Computed values

Eu2ZnSi2O7 [P-421m] by r2SCAN → on-site magnetic moment m_Eu 6.78 μB
manganese gallium selenide (Mn2Ga2Se5) [P-3m1] by r²SCAN+rVV10 → theoretical Eg 0.16 eV
Ti2MnRh9 intermetallic [P4/mmm] by r2SCAN → magnetization M 0.00 μB per atom
strontium beryllium tin oxide (Sr2Be2SnO6) [R-3m] by r2SCAN → absolute value of the nuclear quadrupole coupling constant of oxygen 3.23 MHz, highest nuclear quadrupole resonance frequency of oxygen 0.919 MHz